First-principles data

cubic CdS (110) (F-43m), thickness t = 6.2 Å by HSE -> ionization energy 6.47 eV; vs experiment: CdS (phase not stated): ionisation energy = 6.7 eV (single crystal, (110) face, 1x1 surface)
GeSb2SeTe3, sheet by WC (remark: doubtful) -> ionization energy 4.90 eV
chalcopyrite GaCuS2 (110), thickness t = 3.8 Å by revPBE -> ionization energy 5.66 eV
LiCaAs (10-10) (P-62m), thickness t = 6.2 Å by HSE06@PBE -> ionization energy 3.45 eV
CdMgSn2O4, 2D slab by HSE (remark: doubtful) -> ionization energy 5.98 eV
CdGeN2, slab model of the (11-20) surface, about 8 Å thick, orientation given in the ordered crystal's axes, with mercury in place of the outermost cadmium by GGA-PBE -> ionization energy 5.36 eV
SiSn (110) (F-43m), H-terminated 8.6 Å slab by RPBE -> ionization energy 4.49 eV
B2O3 (R-3c), 2D slab, 2-layer slab by LDA -> ionization energy 7.45 eV
Sn3GeS4Se4 (P3m1), 2D slab, 1 layer thick by HSE06@PBE (remark: doubtful) -> ionization energy 6.66 eV
YVO4 (I41/amd), (110) surface, 5.0 Å film by RPBE -> ionization energy 7.42 eV
alpha-quartz GeO2 (0001) (P3221), thickness t = 11.4 Å by HSE06@PBE -> ionization energy 9.73 eV
InS, point defect P(S) in a sheet, 12.5% P substitution by r²SCAN (remark: doubtful) -> ionization energy 6.31 eV
w-BN (11-20), thickness t = 6.4 Å by HSE06@PBE -> ionization energy 7.36 eV
Ge2TeSe (Pmc21), 2D slab, 1 layer thick by PBE0@PBE -> ionization energy 4.82 eV
hexagonal LaCl3 (P63/m), (0001) surface, 6.6 Å film by GGA-PBE -> ionization energy 6.94 eV
PbCdTe2 (R-3m), (10-10) surface, 5.2 Å film by GGA-PBE -> ionization energy 4.64 eV